formula, case, theory, remark, result
(101) surface of α-cristobalite SiO2 with a single-silanol density of 4.9 nm⁻², "C atom (in C16H42N4Zr; bonded to 3 H and C; one of 8 alike) of reacted Zr(NEt2)4 (turned into C16H42N4Zr (with H2 from the slab, on O)), coverage 0.61 per nm²", PBEsol ΔSCF on r2SCAN+rVV10 geometries, "its lab check passed, but had no case like this; other products may be lower", C 1s XPS binding energy referred to the vacuum level of the surface before adsorption and calibrated to a single measured peak 290.66 eV
InGaZnO4 in the amorphous phase, "O atom (bonded to 1 In and 3 Zn at 1.85 to 2.24 Å), defect-free, quenched sample 4", r2SCAN, such values missed their lab check; a learned potential made the glass, oxygen-17 quadrupolar coupling C_Q 3.17 MHz; asymmetry ηQ of the quadrupole coupling tensor 0.59